Simulation summary

crystal & space group & system & method & remark & result \\
\hline
RuIr$_2$Zn$_6$Pd$_3$ & Cmmm, No. 65 & - & r²SCAN+rVV10 & - & DOS within ~0.4 eV of E$_F$ 0.531 states/eV per atom \\
Ba$_2$Ni & R$\bar{3}$m, No. 166 & - & DFT-r2SCAN & - & DOS within ~0.4 eV of E$_F$ 0.649 states/eV per atom; max. Γ phonon freq. (computed cell) 110.0 cm⁻¹ \\
CaAu2In & I4/mmm & - & r²SCAN+D3(BJ)-ATM & - & DOS within ~0.4 eV of E$_F$ 0.349 states/eV per atom \\
Bi$_3$GaO & Pm$\bar{3}$m, No. 221 & - & DFT-r2SCAN & - & DOS within ~0.4 eV of E$_F$ 0.696 states/eV per atom; max. Γ phonon freq. (computed cell) 229.4 cm⁻¹ \\
HfReSn$_2$S$_8$ & C2/m, No. 12 & - & DFT-r2SCAN & - & DOS within ~0.4 eV of E$_F$ 0.466 states/eV per atom \\
Al$_3$N$_2$Sb & P3m1, No. 156 & - & DFT-HSE06 & doubtful & DOS within ~0.4 eV of E$_F$ 0.141 states/eV per atom \\
Mg$_6$Ga$_3$Si$_2$Ge & C2, No. 5 & -1.6% biaxial strain in the (001) plane & DFT-PBEsol & - & DOS within ~0.4 eV of E$_F$ 0.224 states/eV per atom; ΔE vs. the undeformed cell 4.277 meV/atom; mean in-plane stress σ$_∥$ (positive = tensile) -2.297 GPa \\
Y$_2$MnRe$_3$Al$_4$C$_2$ & Fmmm, No. 69 & - & DFT-HSE06 & doubtful & DOS within ~0.4 eV of E$_F$ 0.282 states/eV per atom; spin polarisation in the vicinity of the Fermi level 3.05 %; largest atomic spin magnetic moment 3.200 μB \\
Ba2Ca2AgAu3Bi4 & Cm & - & DFT-HSE06 & - & DOS within ~0.4 eV of E$_F$ 0.068 states/eV per atom \\
Y$_3$PSe$_2$ & C2/m, No. 12 & - & HSE12s & - & DOS within ~0.4 eV of E$_F$ 0.359 states/eV per atom \\
NiAu3Al8 & Pm-3m & - & DFT (LDA) & doubtful & DOS within ~0.4 eV of E$_F$ 0.302 states/eV per atom \\
V2NbCN2 & Imm2 & - & DFT-r2SCAN & - & DOS within ~0.4 eV of E$_F$ 0.279 states/eV per atom \\
Zr4AgAu3Zn4 & Imm2 & - & DFT-r2SCAN & - & DOS within ~0.4 eV of E$_F$ 0.573 states/eV per atom; max. Γ phonon freq. (computed cell) 224.8 cm⁻¹; mixing energy relative to ZrAgZn and ZrAuZn in the P$\bar{6}$m2 structure -1.629 meV/atom \\
Hf$_3$TiSe$_5$Te$_3$ & P3m1, No. 156 & at 8 GPa & BEEF-vdW & - & DOS within ~0.4 eV of E$_F$ 0.315 states/eV per atom \\
TiNiPd$_2$ & P4/mmm, No. 123 & - & DFT (LDA) & - & DOS within ~0.4 eV of E$_F$ 0.884 states/eV per atom \\
Hf$_4$GaSi & I422, No. 97 & - & TPSS & - & DOS within ~0.4 eV of E$_F$ 0.800 states/eV per atom \\
Ti3NbC2 & R-3m & - & DFT (LDA) & - & DOS within ~0.4 eV of E$_F$ 0.661 states/eV per atom \\
Al$_3$BiSb$_2$O$_6$ & C2/m, No. 12 & - & DFT-HSE06 & - & DOS within ~0.4 eV of E$_F$ 0.118 states/eV per atom; max. Γ phonon freq. (computed cell) 632.7 cm⁻¹; mixing energy relative to AlBiO$_2$ and AlSbO$_2$ in the C2/m structure 0.003 meV/atom \\
InGa$_5$N$_5$Sb & P3m1, No. 156 & - & vdW-DF3-opt1 & - & DOS within ~0.4 eV of E$_F$ 0.121 states/eV per atom \\
Au$_3$Tl$_2$InO$_6$ & C2/m, No. 12 & - & DFT-r2SCAN & - & DOS within ~0.4 eV of E$_F$ 0.236 states/eV per atom \\
Sr$_2$MnO$_3$ & C2/m, No. 12 & - & DFT-PBEsol & - & DOS within ~0.4 eV of E$_F$ 0.170 states/eV per atom; spin polarisation in the vicinity of the Fermi level -32.99 %; max. Γ phonon freq. (computed cell) 612.9 cm⁻¹; largest atomic spin magnetic moment 2.755 μB \\
C40 tantalum digermanide & - & - & DFT (LDA) & - & DOS within ~0.4 eV of E$_F$ 0.320 states/eV per atom \\
Pd$_2$Ni$_4$ZnCd$_5$ & I4/mmm, No. 139 & at 4.5 GPa & DFT-HSE06 & - & DOS within ~0.4 eV of E$_F$ 0.272 states/eV per atom \\
Zr$_3$Co$_6$AlIn$_2$ & Immm, No. 71 & - & DFT-HSE06 & - & DOS within ~0.4 eV of E$_F$ 0.383 states/eV per atom; spin polarisation in the vicinity of the Fermi level -35.71 %; largest atomic spin magnetic moment 1.861 μB \\